Simulation summary

formula & symmetry & system & theory & result \\
\hline
BaMg$_{11}$Au & C2/m & (110)-oriented surface & r2SCAN & surface energy per unit area 0.70 J m-2 \\
Zr$_{8}$C$_{2}$N$_{3}$ & C2/m & - & r2SCAN & spread of SC gap Δ(k) over the FS, r2SCAN 29 %; clean-limit coherence length 215 nm; London magnetic penetration depth of the defect-free crystal from r2SCAN 86 nm; λ$_{ep}$⟨(ħω)²⟩ with the r²SCAN functional 544 meV²; logarithmic average phonon frequency ω$_{log}$ in r2SCAN 24.7 meV \\
ordered GaSb$_{0.75}$As$_{0.25}$ & R3m & - & r2SCAN+rVV10 & elastic shear modulus 36 GPa; Young's modulus 91 GPa \\
CaRh$_{4}$Ge$_{2}$ & P4$_{2}$/mnm & - & r2SCAN & bulk modulus 166 GPa \\
Sc$_{3}$Mo$_{4}$ & I4/mmm & - & PBEsol & cell volume per atom 18.1 A^3/atom \\
WAlSi & P3212 & - & r2SCAN & cell volume per atom 14.2 A^3/atom \\
ScNbSi & Pnma & (210) surface & r2SCAN & surface energy per unit area 1.70 J m-2 \\
Ca$_{2}$BN & P2$_{1}$/c & - & r2SCAN & magnetization M 0.00 μB/atom \\
Bi$_{3}$TeS$_{2}$ & P-3m1 & - & r2SCAN+D4 & E$_{f}$ -0.30 eV/atom \\
CaNiIn$_{3}$ & Pnma & (101)-oriented surface, without spin polarization & r2SCAN & surface energy per unit area 0.85 J m-2 \\
ordered Hf$_{0.8}$Zr$_{0.2}$N & I4/m & - & r2SCAN & phonon-limited resistivity at room temperature along the most conductive direction (r2SCAN) 15.62 μΩ·cm; resistivity anisotropy ρ$_{max}$/ρ$_{min}$ (r2SCAN) 1.24; phonon contribution to the resistivity at 77 K (Ziman formula, r2SCAN meta-GGA) 2.35 μΩ·cm; temperature coefficient of the phonon-limited resistivity at room temperature in r2SCAN 0.407 % per K; Drude mean free time of electrons at room temperature from the r2SCAN functional 4.2 fs; Drude plasma frequency calculated with r2SCAN 8.03 eV \\
Ag2ZnSnTe4 & I-4 & - & strained cells' stresses (r2SCAN+rVV10) & longitudinal elastic constant supplied to AMSET 67 GPa \\
ordered Hg$_{0.25}$Cd$_{0.75}$Se & P-43m & - & AMSET without the carriers' screening of phonons (r2SCAN's bands fitted to HSE06's, with spin-orbit coupling) & POP share of the total electron scattering rate at 600 K (pure crystal) 97 %; n-type power factor anisotropy at 600 K (AMSET, best-axis peak over worst-axis value at the same doping) 1.0; (S²σ)_max along the best-performing axis (n-type, T = 600 K, AMSET) 3.2 μW/(cm K²); electrical conductivity at an electron concentration of 10¹⁹ cm⁻³ and 600 K (AMSET) 230 S/cm; electron mobility at n = 10¹⁹ cm⁻³ and 600 K (AMSET) 144 cm²/(V s) \\
CdSiAsP & I2$_{1}$2$_{1}$2$_{1}$ & (011)-oriented surface & r2SCAN & surface energy per unit area 0.77 J m-2 \\
Ti$_{3}$Co$_{4}$Ga & R-3m & - & r2SCAN & average Co 2p3/2 screening shift -0.05 eV \\
Sr$_{2}$CaLa$_{2}$Zr$_{3}$O$_{12}$ & P1 & (001)-oriented surface & r2SCAN & surface energy per unit area 1.25 J m-2 \\
Ca2V3O8 & C2/m & u: 9.0, double counting: following, bands: r2scan, kelvin: 600, wavelength: 633 & r2SCAN+DMFT at 600 K with U = 9 eV and no U on the anions & 633 nm optical reflectivity within DMFT 13 %; optical absorption coefficient α at λ = 633 nm (DMFT) 2.1 per μm; DMFT absorption onset (α = 5 μm⁻¹) in the insulating state 3.3 eV; solar-weighted absorptance of the 200-nm-thick insulator film from dynamical mean-field theory 38 % \\
Nd3CuO & Cmcm & - & r2SCAN & E$_{f}$ -1.26 eV/atom \\
Mg$_{8}$V$_{5}$O$_{16}$ & P1 & - & r2SCAN & bulk modulus 168 GPa \\
CdGaAsS & R3m & - & r2SCAN & r2SCAN electron-phonon coupling constant λ at a doping of 0.05 holes per atom 0.314; r2SCAN logarithmically averaged phonon energy ħω_log at a doping of 0.05 holes per atom 15.1 meV; r2SCAN superconducting transition temperature from anisotropic theory with 0.05 holes per atom 0.1 K; superconducting critical temperature T$_{c}$ at a hole concentration of 0.05 per atom in r2SCAN 0.0 K \\
BaCu$_{4}$As$_{3}$ & P4/mmm & - & r2SCAN & elastic shear modulus 27 GPa; Young's modulus 72 GPa \\
ZrSnTe4 & Cmc21 & wavelength: 620, thickness: 100, diameter: 5, bias: 1.2, gap: HSE06, bands: hse06 & AMSET (on HSE06's bands) & electron mobility in the photodiode 123.1 cm²/(V s); mobility μ$_{p}$ of holes in the photodiode material 156.6 cm²/(V s) \\
Ag$_{2}$CdSiSe$_{2}$S$_{2}$ & C2 & - & G0W0 with spin-orbit coupling & computed band gap 1.83 eV \\
Ba$_{3}$Co(CN)$_{3}$ & P6$_{3}$/m & - & r2SCAN & magnetization M 0.00 μB/atom \\